r2SCAN gives CaBiScTiO₆ (#146) a density of 5.79 g/cm³ and a cohesive energy of 6.00 eV/atom.

r2SCAN, for one domain at 0 K gives tetragonal perovskite TiSnO3 (P4mm) a size of the longitudinal piezoelectric coefficient d along c of 32.2 pC/N.

r2SCAN gives MgGaAlSiN₄ (#82) a volume of 10.7 Å³ per atom.

r2SCAN+rVV10 gives Pd₂Se₂S (#59) a bulk modulus of 37 GPa.